Simulation summary

Be2 Mg3 Te5 (space group Cmc21), gap: HSE06, wavelength: 589, thickness: 500 by an independent-particle absorption spectrum with spin-orbit coupling (PBE, with HSE06's shift) -> calculated height of the onset of absorption above the band gap with spin-orbit coupling 0.17 eV, spread of the onset of absorption between polarisations with spin-orbit coupling 0.02 eV, absorption coefficient at 589 nm with spin-orbit coupling 0.00 per μm, limiting solar efficiency of a film 500 nm thick with spin-orbit coupling 1.9 %, refractive index at 589 nm with spin-orbit coupling 2.64, birefringence at 589 nm with spin-orbit coupling 0.021
LiSr2MnN4 (space group Cmc21) by DFT (r2SCAN) -> calculated band gap 0.83 eV